When a neutral vacant Cu site in Sr$_2$Cu$_3$Al$_6$ in P31m (33-atom supercell) is calculated with DFT-PBEsol, the density of states within about 0.4 eV of the Fermi level is 0.454 states/eV per atom.

When Ba$_3$SbO$_6$ in R$\bar{3}$ is calculated with v2-sregTM, the density of states within about 0.4 eV of the Fermi level is 0.807 states/eV per atom.

When Pt$_3$In(0001) in P6$_3$/mmc (t$_{film}$ = 6.9 Å) is calculated with DFT-HSE06 (remark: doubtful: it includes the strain energy of another functional's geometry), the surface energy is 1.4 J/m².

We ran DFT-r2SCAN on La$_2$Pt$_3$As in Fmmm and found that its density of states within about 0.4 eV of the Fermi level is 0.436 states/eV per atom.

We ran DFT-r2SCAN on a neutral vacant Pt site (site 3 of 4) in CoPt$_9$Cu$_2$ in P4/mmm (48-atom supercell) (remark: doubtful: the run may have ended in a false, metastable or unconverged electronic or spin state) and found that its density of states within about 0.4 eV of the Fermi level is 0.856 states/eV per atom, its spin polarisation near the Fermi level is -12.13 % and its net spin moment of the cell is 11.73 μB.

We ran DFT-PBEsol on Nb$_3$Pd$_2$(1 0 1) in I4/mmm (t$_{film}$ = 5.5 Å) and found that its work function is 4.4 eV.

We ran DFT-HSE06 on a Mo-for-Bi substitution in BaLaNiBiO$_6$ in Cm (1 out of 4) (remark: doubtful: it includes the strain energy of another functional's geometry) and found that its substitution energy is -10.1 eV.

When a neutral N vacancy (site 6 of 7) in YSc5InN7 in Cm (28-atom cell, from the pure elements) is calculated with DFT (LDA) (remark: doubtful: it includes the strain energy of another functional's geometry), the formation energy is 2.4 eV.

When a two-dimensional crystal of In$_3$Se$_4$ in R$\bar{3}$m (1L) is calculated with rVV10, the density of states within about 0.2 eV of the Fermi level is 0.189 states/eV per atom.

We ran DFT-HSE06 on a C-for-P substitution in Ga$_3$Al$_3$N$_4$P$_2$ in P$\bar{4}$m2 (1 out of 8) (remark: doubtful: it includes the strain energy of another functional's geometry) and found that its substitution energy is 1.0 eV.

We ran DFT (LDA) on the (001) surface of ScSe2 in C2/m (15.7 Å film) and found that its theoretical band gap is 0.5 eV.

We ran DFT-PBEsol on TiTa$_2$Mo$_3$ in P4/mmm and found that its bulk modulus is 222 GPa.